Formula & Space group & Case & Method & Remark & Surface formation energy [J m-2] \\
\hline
NbScO$_{4}$ (110) & C2/m, monoclinic & d$_{slab}$ = 11.1 Å & HSE06 & - & 0.7 \\
ZnCdSSe (100) & Pmn2$_{1}$, orthorhombic & d$_{slab}$ = 6.1 Å & PBEsol & - & 0.4 \\
SnPt$_{4}$ (110) & I4/m, tetragonal & d$_{slab}$ = 8.9 Å & PBEsol & - & 2.0 \\
GaIn$_{2}$As$_{3}$ (100) & Cmc2$_{1}$, orthorhombic & d$_{slab}$ = 12.3 Å & rMS-RPBEl & doubtful: it includes the strain energy of another functional's geometry & 0.4 \\
CuMoO4-III & P-1 & (001) surface, 5.8 Å film & HSE06 & not the ground state & 0.2 \\
RhCoF$_{6}$ (11$\bar{2}$0) & R$\bar{3}$, rhombohedral & d$_{slab}$ = 9.9 Å & r2SCAN+rVV10 & doubtful: the reference from which the result counts may be unsound & 1.0 \\
MnIrCoAl & F-43m & (110) surface, 6.2 Å film & SevenNet-0 (machine-learned potential) & - & 2.0 \\
La$_{4}$SrSe$_{5}$ (110) & I4/mmm, tetragonal & d$_{slab}$ = 12.1 Å & r2SCAN & - & 0.6 \\
Sr$_{2}$ZnNBi (010) & P2$_{1}$/m, monoclinic & d$_{slab}$ = 4.2 Å & HSE06 & - & 0.6 \\
CdPb$_{2}$SSe$_{2}$ (100) & I4mm, tetragonal & d$_{slab}$ = 8.4 Å & r2SCAN+SOC & doubtful: it includes the strain energy of another functional's geometry & 0.2 \\
RhIrLaSb$_{2}$ (100) & P4/nmm, tetragonal & d$_{slab}$ = 9.1 Å & SevenNet-l3i5 (machine-learned potential) & - & 0.7 \\
chalcopyrite GaInSb$_{2}$ (110) & - & d$_{slab}$ = 6.7 Å & r2SCAN+rVV10 & doubtful: it includes the strain energy of another functional's geometry & 0.6 \\
NbTi (110) & Pm$\bar{3}$m, cubic & d$_{slab}$ = 13.7 Å & HSE06 & doubtful: it includes the strain energy of another functional's geometry & 1.9 \\
CsBr$_{2}$ (110) & I4/mmm, tetragonal & d$_{slab}$ = 6.9 Å & r2SCAN & - & 0.1 \\
YNi2Zn & Pmma & (001) surface, 13.0 Å film & SG4 & doubtful: it includes the strain energy of another functional's geometry & 1.1 \\
Ni$_{3}$Fe$_{2}$Mn (110) & Amm2, orthorhombic & d$_{slab}$ = 4.9 Å & PBEsol & - & 2.7 \\
Pt2Cu & I4/mmm & (001) surface, 11.2 Å film & PET-OMat-S (machine-learned potential) & - & 1.8 \\
Sr$_{2}$NF (001) & Fd$\bar{3}$m, cubic & d$_{slab}$ = 10.6 Å & r2SCAN+D4 & - & 0.6 \\
TlAt (001) & Fm$\bar{3}$m, cubic & d$_{slab}$ = 14.0 Å & PBEsol+SOC & - & 0.1 \\
La6Te3SeS2 & C2/m & (010) surface, 12.9 Å film & vdW-DF & doubtful: it includes the strain energy of another functional's geometry & 0.9 \\
PdZn8 & I4/mmm & (110) surface, 11.5 Å film & PBEsol & - & 1.2 \\
Ga$_{3}$ZnCo$_{4}$ (10$\bar{1}$0) & R$\bar{3}$m, rhombohedral & d$_{slab}$ = 4.6 Å & PET-OMat-S (machine-learned potential) & - & 1.5 \\
TiWHf$_{2}$C$_{4}$ (11$\bar{2}$0) & R3m, rhombohedral & d$_{slab}$ = 4.7 Å & LDA & doubtful: it includes the strain energy of another functional's geometry & 4.0 \\
Zn$_{3}$CdMgTe$_{5}$ (100) & Imm2, orthorhombic & d$_{slab}$ = 6.6 Å & HSE06 & - & 0.3 \\